* 5-atom Au cluster on bare distorted cubic TaN(100), unreacted with the surface: PBEsol (remark: the same calculation in r2SCAN+rVV10 missed its lab check; the thin slab's layers came apart, and that gain counts as binding; a larger cell may hold a lower, longer shape; a soft, vacancy-free slab, unlike the real crystal) energy of the heaped or upright form less the flat-lying form 0.32 eV